formula & symmetry & case & theory & result \\
\hline
V2RuPt & C2/m & - & r²SCAN & net magnetization 0.00 Bohr magnetons per atom \\
Sr2Pd3PtGa4 & P-4m2 & - & r²SCAN & closest Pd–Ga contact distance 2.53 Å; closest Pt–Ga contact distance 2.53 Å; closest Sr–Pd contact distance 3.32 Å \\
CuAl3P2Se2 & P-4m2 & - & r²SCAN & electron effective mass m_n* (density of states) 0.95 m0; CB effective density of states at 300 K 2.3e+19 cm^-3; energy of the next conduction band above the lowest one 0.00 eV; hole effective mass m_h* 1.3 m0; m_dh* 3.6 m0; effective density of states in the valence band at 300 K 1.7e+20 cm^-3 \\
Cs3Pu3SbSe8 & R-3m & 121Sb Mössbauer spectrum & r2SCAN+rVV10 & Sb IS vs. InSb -7.96 mm/s; Sb quadrupole coupling constant 1.70 mm/s; electric field gradient (EFG) V_zz at antimony nuclei -3.88 ×10²¹ V/m²; electric field gradient asymmetry η at the antimony nucleus 0.00 \\